Computed values

At the hybrid DFT (HSE06) level, the (101) face of CaZr4Zn5 intermetallic (No. 123) (6.6 Å film) shows a DOS near E_F (about ±0.2 eV) of 0.699 states/eV per atom. According to DFT (PBEsol), the (10-10) surface of Hf6ZrTi2 (P6/mmm) (12.6 Å film) has a calculated band-gap energy of 0.00 eV.